PBEsol+DMFT run on Mn2Fe3Co2 (Cm) finished: largest local d moment surviving at long times in the paramagnet = 2.063 μ_B, max. d-shell μ_inst = 2.744 μ_B
DFT (LDA) run on CoSr₂PO₆ (Fm3̄m, no. 225) finished: density of states N(E) averaged over approximately EF ± 0.2 eV = 0.382 states/eV per atom, spin polarization ratio near the Fermi energy = -98.25 %, highest spin magnetic moment among all atomic sites = 2.784 μ_B
MACE-MPA-0 (machine-learned potential) run on V₂Nb₂CN₃ (Cmmm, no. 65) finished: lowest q = 0 optical phonon frequency ν_opt (minus sign if imaginary) = 62.99 1/cm
DFT-r2SCAN run on Ti3MoGe2 (P-3m1) finished: ΔEf = -0.5 eV atom⁻¹